Calculated properties

DFT-r2SCAN predicts that Mg5Pt4Sn [P4/mmm] has a Pt-5d N(EF) per eV per Pt atom of 0.10, a Sn-5s N(EF) per eV per Sn atom of 0.077 and a Sn-5p N(EF) per eV per Sn atom of 0.33.

DFT-r2SCAN gives ZrIr4Zn2Ge [P4/mmm, tetragonal] an interband ε2 at 3 eV of 20 and an interband ε2 at 5 eV of 13.